{"compound": "aqueous ligand substitution [VO2(OH)2]⁻ + C6H6O2 → [VO2(C6H5O2)(OH)]⁻ + H2O", "system": "ligand, in any protonation state: catecholate", "method": "r2SCAN-D4/SMD//B3LYP-D4 with 12 explicit outer waters", "remark": "not checked against measurements, and ωB97M-V/SMD's mean absolute error on binding constants is 1.8 log units", "log10(Keq) at T = 25 °C": -0.6}
{"compound": "niobium trialuminide", "space_group": "I4/mmm", "system": "interstitial N (N(i)), TiAl3 prototype, Pearson symbol tI8", "method": "PBEsol + defect scattering theory", "remark": "not checked against measurements; only the initial slope, as a whole at.% may add far less", "direction-averaged residual resistivity per atomic percent in the dilute limit [μΩ cm per at.%]": 93.9}
{"compound": "ruthenium", "space_group": "P63/mmc", "system": "free-standing (0001) nanofilm (thickness 0.21 nm), 1 atom thick, at 300 K, current in the [11-20] direction", "method": "RPBE on rescaled r2SCAN geometries", "remark": "not checked against measurements", "conductance per unit width in the ballistic limit (Fermi energy shifted by -0.2 eV) [G₀/nm]": 9.47, "conductance per unit width in the ballistic limit (Fermi energy shifted by -0.1 eV) [G₀/nm]": 9.26, "conductance per unit width in the ballistic limit (Fermi energy shifted by +0.1 eV) [G₀/nm]": 8.70, "conductance per unit width in the ballistic limit (Fermi energy shifted by +0.2 eV) [G₀/nm]": 8.68}
{"compound": "β-Si3N4(10-10) surface with 4.5 NH2 groups and 4.5 NH groups per nm²", "system": "etch step (*N)3Si(NH2) + HF(g) + HF(g) → (*N)2SiF(NH2) + *NH + HF(g) (HF breaking the Si-N back bond, with a second HF as the proton's relay), 1.32 nm² surface cell", "method": "HSE06-D3(BJ)//r2SCAN+rVV10 with a ωB97M-V cluster correction", "remark": "not checked against measurements", "reaction energy ΔEr (free reactants → free products) [eV]": -0.38, "reaction energy before product desorption (relative to isolated reactants) [eV]": -1.30}
{"compound": "clean silicon (001) surface with a 2×1 reconstruction", "system": "reaction SiH3CH3(g) → SiH2CH3* + H* (dissociative adsorption; SiH2CH3 goes to the Ge atom and H to the Si atom) at the two atoms of one dimer (bare Si and bare Ge), 2.36 nm² surface cell", "method": "r2SCAN+rVV10", "d(Si-Ge) of the new bond, product [Å]": 2.38, "d(H-Si) of the new bond, product [Å]": 1.49}
{"compound": "saddle point for the gas-phase GeCl4 + SiH2Cl2 → GeCl3SiHCl2 + HCl silylation reaction", "system": "singlet PES", "method": "ωB97X-D3(BJ)", "length of the breaking Ge–Cl bond [Å]": 2.53, "bond order (Mayer) of the Ge–Cl bond undergoing cleavage": 0.53, "length of the breaking H–Si bond [Å]": 1.78, "bond order (Mayer) of the H–Si bond undergoing cleavage": 0.32, "bond-forming Ge···Si distance [Å]": 2.70, "Mayer bond order (MBO) of the Ge–Si bond being formed": 0.46}
{"compound": "hydroxyl-terminated monoclinic HfO2(-111) with 2.3 terminal and 2.3 bridged OH per nm²", "system": "band of the bend of OH bonded to two Hf (the 4th highest in wavenumber of 4 such; one mode per cell) at the reacting site after the step O-H* + Hf(OMe)4 → O-Hf(OMe)3* + MeOH, cell area 1.3 nm²", "method": "GGA-PBEsol", "remark": "not checked against measurements; the product may have lower forms", "IIR per cell (E ⊥ surface) [km/mol]": 33}
{"compound": "low-k OSG Si-O scission by HF with HCl (aqueous, cluster model Si(CH3)(OH)2-OSiH3)", "system": "with 3 extra water molecules treated explicitly, 1 mol L⁻¹ preassembled etchant, via an associative pathway", "method": "LC-ωPBE-D3(BJ)/SMD//B3LYP-D4", "remark": "this method missed its lab check", "ΔG of the reactant complex vs. separated reactants (25 °C) [kJ mol⁻¹]": 14.3, "G_rel of the 1st TS (Si–F formation with 2-fold H transfer, 25 °C, separated reactants as reference) [kJ mol⁻¹]": 63.7, "Gibbs free energy of the first intermediate (adduct) relative to the separated reactants at 25 °C [kJ mol⁻¹]": 32.6, "ΔG of TS2 vs. separated reactants (H transfer, 25 °C) [kJ mol⁻¹]": 57.7, "ΔG of the second intermediate vs. separated reactants (adduct, 25 °C) [kJ mol⁻¹]": 48.2, "G_rel of the 3rd TS (Si–O bond scission with H transfer, T = 25 °C, zero at isolated reactants) [kJ mol⁻¹]": 57.8}
{"compound": "gaseous IrS2", "system": "name: iridium disulfide", "method": "r2SCAN-D4//ωB97X-D3(BJ)", "remark": "not checked against measurements; a ground state's spin is unsure", "adiabatic ionization potential with rearrangement of the cation [eV]": 9.21}
{"compound": "the gas-phase dissociative ionization e⁻ + (CH2SiH3)2 → SiH3CHCH2SiH3 + H⁺ + 2 e⁻", "system": "parent molecule: 1,4-disilabutane", "method": "ωB97M-V//ωB97X-D3(BJ)", "remark": "not checked against measurements", "thermochemical threshold Eth(0 K) [eV]": 17.46}
{"compound": "TiAl3", "space_group": "I4/mmm", "system": "B trapped at a vacancy of Ti, B next to 5 Al and 3 Ti, host Al displaced off the lattice sites", "method": "r²SCAN", "remark": "rough, from a coarse k-mesh", "relaxation volume [Å^3]": -3.9}
{"compound": "amorphous InGaZnO4 (cooled at 3 K/ps)", "system": "O atom (bonded to 2 In, 1 Ga and 1 Zn; 3.03 Å from the defect) at an O vacancy holding one H (charge -1; as H on metal; the missing O was bonded to 1 In, 1 Ga and 2 Zn; nearest metals Ga at 1.7 Å, Zn at 1.9 Å, In at 2.4 Å, Zn at 2.5 Å and Ga at 3.5 Å)", "method": "r²SCAN", "remark": "such values missed their lab check; a learned potential made the glass; it may ionize in a larger cell; metals trap two of the electrons, and in HSE06 such forms are almost never as stable as charge +1", "¹⁷O QCC (C_Q) [MHz]": -2.09, "quadrupole asymmetry parameter η": 0.75}
{"compound": "Zn diffusion along the Σ9 (221)[1-10] symmetric tilt grain boundary in fcc Cu", "method": "r²SCAN", "remark": "this method missed its lab check", "activation energy for migration of the Zn–vacancy pair on Cu sites along [1-10] [eV]": 0.43, "activation energy for migration of the Zn–vacancy pair on Cu sites along [11-4] [eV]": 0.46, "activation energy for migration of the Zn interstitial or interstitialcy along [1-10] [eV]": 0.37, "activation energy for migration of the Zn interstitial or interstitialcy along [11-4] [eV]": 0.51}
{"compound": "an isolated pair of neutral Ti and Pd atoms", "system": "lowest electronic state found, relative to the separate atoms", "method": "scalar-relativistic Hartree-Fock", "remark": "not checked against measurements", "E_int at R = 1.2 Å [eV]": 46.07, "E_int at R = 1.3 Å [eV]": 29.08, "E_int at R = 1.4 Å [eV]": 18.38, "E_int at R = 1.5 Å [eV]": 11.73, "E_int at R = 1.6 Å [eV]": 7.609, "E_int at R = 1.8 Å [eV]": 3.228}
{"compound": "nickel monoaluminide", "space_group": "Pm-3m", "system": "free-standing (110) nanofilm (thickness 1.42 nm), at 300 K, for charge transport in the [001] direction in a slab of 7 atomic planes", "method": "RPBE on rescaled r2SCAN geometries", "remark": "not checked against measurements", "ballistic conductance per unit width G/W [G₀/nm]": 17.5, "conductance per unit cross-section in the ballistic limit [×10¹⁵ S/m²]": 0.942, "bulk-normalized ballistic conductance per area": 0.976, "CRTA conductivity divided by the bulk value at identical τ": 0.779}
{"compound": "amorphous SiO2 with 4.1×10¹⁴ OH/cm²", "system": "H2O adsorbed on a full inhibitor layer of HCOOH (bound by HCOOH + OH* → CHO2* + H2O; 4.1 per nm²), 1.45 nm² supercell", "method": "transition-state theory on rev-vdW-DF2//r2SCAN+rVV10", "remark": "r2SCAN+rVV10 missed its lab check on layers' densities and losses; one patch of a glass that a learned potential made; the reference surface relaxed to a lower form; the slab has a lower form", "Arrhenius parameter Ea of molecular desorption at 250 °C [eV]": 0.39, "150 °C rate constant for desorption as the intact molecule, as log10(k/s⁻¹)": 10.2, "250 °C rate constant for desorption as the intact molecule, as log10(k/s⁻¹)": 11.2, "350 °C rate constant for desorption as the intact molecule, as log10(k/s⁻¹)": 11.7, "450 °C rate constant for desorption as the intact molecule, as log10(k/s⁻¹)": 12.2}
{"compound": "dissociation of MoBr(CO)2 into Mo(CO)2 and Br in the gas phase", "method": "B2GP-PLYP-D3(BJ)//ωB97X-D3(BJ)", "remark": "not checked against measurements; a ground state's spin is unsure", "BDE(0 K) [eV]": 3.63}
{"compound": "tungsten", "space_group": "Im-3m", "system": "migration of a substitutional Ni impurity atom into a neighboring V_W, jump distance 2.74 Å, fractional displacement (0.5, 0.5, 0.5)", "method": "RPBE + a wind-force scattering model", "remark": "the same calculation in r2SCAN missed its lab check; not relaxed in its magnetic state; its sign is often wrong in transition metals", "electron-wind parameter K = ρZ_wind for I ∥ jump vector, counted negative when the wind drives the atom along the electron flow [uOhm cm]": -225}
{"compound": "polar orthorhombic (Pca21) ZrO2 with Ti on 6.25% of the cation sites", "system": "(001) film at +2% biaxial strain, one quasi-random Zr30Ti2O64 cell, lowest unconstrained path found for polarization reversal in 32 formula units", "method": "r2SCAN+rVV10", "average volume per cation in the transition-state structure [Å^3]": 34.76, "calculated E_gap (at the transition state) [eV]": 3.49}
{"compound": "gaseous Al(O2CH)3", "system": "name: tris(formato)aluminium", "method": "ωB97M-V without VV10//ωB97X-D3(BJ)", "dipole moment μ [D]": 0.00}
{"compound": "La,Ta-codoped polar orthorhombic Hf0.5Zr0.5O2 (Pca2₁) with 12.5% La and 12.5% Ta on the cation sites", "system": "0 GPa, one Hf12Zr12La4Ta4O64 quasirandom supercell, spatially uniform +P to −P switching, tetragonal pathway", "method": "GGA-PBEsol", "remark": "not checked against measurements; the polar phase is strongly distorted", "barrier height for polarization switching [meV per formula unit]": 22.1, "ΔE between final and initial polarization states, E_final − E_initial, with dopants kept on their original sites [meV per formula unit]": -7.8, "c-axis spontaneous polarization, half the polarization change on switching [μC/cm²]": 40.0}
{"compound": "aqueous [Y(HO2)2(H2O)5]⁺ ion", "system": "distorted tricapped trigonal prismatic, singlet, ligand bound by 2 O and 2 OH, protonated at coordinated O ×2; ligand, in any protonation state: peroxide", "method": "B3LYP-D4/C-PCM with no outer waters", "O–H distance for the bond involving the most positive hydrogen atom [Å]": 0.971, "zero-point vibrational energy (ZPVE) [kJ mol⁻¹]": 400.4, "coordination number of yttrium": 9}
{"compound": "Ca1 Pd5", "space_group": "P6/mmm", "system": "r2SCAN-relaxed structure", "method": "r2SCAN with spin–orbit coupling + Boltzmann transport with a constant mean free path", "remark": "the same calculation in r2SCAN missed its lab check; the mean Hall coefficient's sign depends on the scattering that is assumed", "weak-field ordinary Hall coefficient at 295 K with the magnetic field along the a axis [×10⁻¹⁰ m³/C]": -0.040, "low-field ordinary Hall coeff. (295 K, B ∥ c, n-type negative) [×10⁻¹⁰ m³/C]": 1.20, "direction-averaged ordinary low-field Hall coefficient RH at 295 K (negative for electrons) [×10⁻¹⁰ m³/C]": 0.373}
{"compound": "product complex of the gas-phase reaction Ru(EtCp)(dmpd) + SiH(NH2)3 → RuH(dmpd) + Si(NH2)3(cyclo[C(CH2CH3)CHCHCHCH])", "system": "singlet; second reactant: a molecular model of a hydride on nitride; surface modeled: silicon nitride; dmpd: 2,4-dimethylpentadienyl", "method": "PBE0-D3(BJ)//ωB97X-D3(BJ)", "remark": "not checked against measurements", "ΔH(298 K) relative to separated reactants [kJ mol⁻¹]": 63.5}
{"compound": "amorphous In-Ga oxide (In:Ga = 2:1)", "system": "O atom (bonded to 2 In and 2 Ga; 3.03 Å from the defect) at an O vacancy (charge +2; the missing O was bonded to 1 In and 2 Ga; nearest metals Ga at 2.1 Å, In at 2.4 Å, Ga at 2.6 Å, In at 3.3 Å and In at 3.3 Å)", "method": "LAK on r2SCAN geometries", "remark": "such values missed their lab check; a learned potential made the glass", "¹⁷O QCC (C_Q) [MHz]": 1.87}
{"compound": "amorphous SiO2 with one added Na atom", "system": "+1 charge state, average over supercells", "method": "PBEsol on r2SCAN geometries", "remark": "the same calculation in r2SCAN missed its lab check; a learned potential made the glass", "migration barrier over 10 Å from the lowest-energy site [eV]": 0.42}
{"compound": "sinoite (disilicon dinitride oxide)", "system": "diffusion of interstitial Mn, path: the lowest for long-range travel along one line, charge +2", "method": "r²SCAN", "remark": "the supercell may bias an open shell's anisotropy; not checked against measurements", "minimum eigenvalue of ΔPij = Pij(saddle) − ⟨Pij(ground state)⟩, averaged over orientations, P being the elastic dipole tensor (positive for expansion) [eV]": 2.1, "ΔP2 (ΔP1 ≤ ΔP2 ≤ ΔP3), principal values of the saddle-point elastic dipole minus the orientation-averaged ground-state dipole, positive = expansive [eV]": 5.3, "highest principal value of the activation elastic dipole tensor (saddle point minus orientation-averaged ground state, positive for expansion) [eV]": 12.8}
{"compound": "CHOH* → HCO* + H* on the Si-terminated tetragonal WSi2(112) surface", "method": "rev-vdW-DF2", "remark": "this method missed its lab check; the surface itself rearranges", "reaction barrier measured from the adsorbed reactant [eV]": 0.82}
{"compound": "dissociation of gaseous Ge(OH)2 into Ge(OH) and OH", "method": "CCSD(T)//ωB97X-D3(BJ)", "remark": "not checked against measurements", "BDE(0 K) [eV]": 4.57}
{"compound": "amorphous In-Ga-Zn oxide (In:Ga:Zn = 3:2:1)", "system": "Zn atom (bonded to 5 O; to 4 O without the defect; 3.99 Å from the defect) at an O vacancy holding one H (charge -1; as H on metal; the missing O was bonded to 2 In, 1 Ga and 1 Zn; nearest metals Ga at 2.1 Å, In at 2.1 Å, Zn at 2.4 Å, In at 2.5 Å and In at 3.6 Å)", "method": "r²SCAN", "remark": "not checked against measurements; a learned potential made the glass; metals trap two of the electrons, and in HSE06 such forms are almost never as stable as charge +1; includes a lasting rearrangement of the glass; without the cell's charged background, about 0.2 eV higher per unit of positive charge; with the core hole its sign may differ", "initial-state chemical shift of the Zn 1s binding energy from its mean in the defect-free film [eV]": -0.01, "initial-state ΔBE(Zn 1s) vs. the same atom without the defect [eV]": -0.10}
{"compound": "amorphous In-Ga-Zn-O (In:Ga:Zn = 5:1:6)", "system": "O atom (bonded to 4 Zn at 1.91 to 2.34 Å), defect-free quenched configuration #1", "method": "LAK on r2SCAN geometries", "remark": "such values missed their lab check; a learned potential made the glass", "¹⁷O QCC (C_Q) [MHz]": 4.21}
{"compound": "the gas-phase reaction MoOCl4 + Si(OSiH3)3 → MoOCl3 + SiCl(OSiH3)3", "system": "second reactant: a molecular model of an E′ centre, which is a threefold Si with an unpaired electron; surface modeled: silica", "method": "ωB97X-D3(BJ)", "Hirshfeld charge q(Mo) in the first product [e]": 0.76, "distance between the newly bonded Si and Cl atoms in the second product [Å]": 2.06, "MBO(Si–Cl) for the new bond in the second product": 1.12, "q(Si) (Hirshfeld, reaction site, second product) [e]": 0.57}